{"formula": "InCl", "case": "sheet", "xc": "revPBE", "electron affinity [eV]": 2.3}
{"formula": "ordered MoS₁.₅Se₀.₅", "case": "sheet", "xc": "LDA", "remark": "doubtful", "electron affinity [eV]": 4.6}
{"formula": "KBiCl₄", "case": "sheet", "xc": "r²SCAN", "electron affinity [eV]": 4.6}
{"formula": "PdTe₂", "case": "sheet, isotropic in-plane strain of +1%", "xc": "r²SCAN", "electron affinity [eV]": 3.9}
{"formula": "PbSnS2", "case": "sheet", "xc": "RPBE", "remark": "doubtful", "electron affinity [eV]": 3.3}
{"formula": "Bi₂InSbTe₆", "case": "sheet", "xc": "PBE", "remark": "doubtful", "electron affinity [eV]": 4.6}
{"formula": "CdCl₂", "case": "sheet, isotropic in-plane strain of +2%", "xc": "PBEsol", "electron affinity [eV]": 4.1}
{"formula": "ordered AlSe₀.₅S₀.₅", "case": "sheet", "xc": "PBEsol", "remark": "doubtful", "electron affinity [eV]": 4.1}
{"formula": "BiSbTe₃", "case": "sheet", "xc": "HSE06", "electron affinity [eV]": 4.4}
{"formula": "GeSb₂SeTe₃", "case": "sheet", "xc": "HSE06", "remark": "doubtful", "electron affinity [eV]": 4.7}
{"formula": "GeBiSbTe4", "case": "sheet", "xc": "WC", "remark": "doubtful", "electron affinity [eV]": 4.3}
{"formula": "WSSe", "case": "sheet", "xc": "LDA", "remark": "doubtful", "electron affinity [eV]": 3.7}
{"formula": "GeBi2Te4", "case": "sheet", "xc": "rev-vdW-DF2", "electron affinity [eV]": 4.3}
{"formula": "NiPtO4", "case": "sheet, +1% biaxial strain in its plane", "xc": "PBE", "electron affinity [eV]": 7.0}
{"formula": "ordered W₀.₅Mo₀.₅Se₂", "case": "sheet, in-plane uniaxial ε = +2.25%, ⊥ shortest lattice translation", "xc": "PBE", "electron affinity [eV]": 3.9}
{"formula": "ordered Hf₀.₅Zr₀.₅SSe", "case": "sheet", "xc": "HSEsol", "electron affinity [eV]": 5.2}
{"formula": "HfSSe", "case": "sheet", "xc": "PBE+SOC", "electron affinity [eV]": 5.0}
{"formula": "ordered GaSe₀.₅S₀.₅", "case": "sheet, isotropic in-plane strain of +1%", "xc": "PBEsol", "remark": "doubtful", "electron affinity [eV]": 4.1}
{"formula": "As₂S₃", "case": "sheet, in-plane uniaxial ε = -2%, ⊥ shortest lattice translation", "xc": "SCAN", "electron affinity [eV]": 3.7}
{"formula": "SnP₂S₆", "case": "sheet, isotropic in-plane strain of +1%", "xc": "PBE", "electron affinity [eV]": 5.0}
{"formula": "Sb₂Te₃", "case": "sheet, isotropic in-plane strain of -2%", "xc": "r²SCAN", "electron affinity [eV]": 3.9}
{"formula": "WSe2", "case": "sheet", "xc": "HSE06@PBE", "electron affinity [eV]": 3.3}
{"formula": "SnS₂", "case": "sheet", "xc": "r²SCAN", "electron affinity [eV]": 5.2}
{"formula": "AlSe", "case": "sheet", "xc": "r²SCAN", "electron affinity [eV]": 3.4}